{"formula": "yttrium nickel boride Y2Ni5B4", "sg": "C2/m", "xc": "r2SCAN meta-GGA", "bulk modulus B [GPa]": 168}
{"formula": "copper cadmium gallium telluride CuCd2GaTe4", "sg": "I-42m", "xc": "HSE06+D3", "magnetization M [Bohr magnetons per atom]": 0.00}